Task: estimate the r2SCAN+rVV10 result for polar orthorhombic (Pca21) Hf0.5Zr0.5O2 with Ga on 6.25% of the cation sites, Sc on 6.25% of the cation sites and compensating vacancies on 3.12% of the O sites (stress-free, one quasi-random Hf14Zr14Ga2Sc2O62 cell) (remark: a more distorted form of the stress-free polar phase is lower).
Answer: ρ 7.761 g/cm3 and effective infrared-active mode frequency 293 cm⁻¹